Computed values

crystal; symmetry; system; theory; calculated minimum direct energy gap [eV]
cubic strontium zirconium oxide; #221; structure relaxed from Pmmm at 5 GPa; r2SCANh; 5.134
rhombohedral CdCo₂SnO₆; #146; -; HSEsol; 3.352